| Compound | Symmetry | Case | Method | Electron affinity [eV] |
|---|---|---|---|---|
| MgZn2Se3 | I-4m2 | (100) surface, 6.1 Å film | PBEsol+D3 | 3.56 |